Q: What does RPBE give for Cl diffusion along the Σ7 (321)[-111] symmetric tilt grain boundary in fcc Rh (remark: the same calculation in r2SCAN missed its lab check)?
A: The segregation energy from its most stable site in bulk Rh (negative if bound) is -1.45 eV.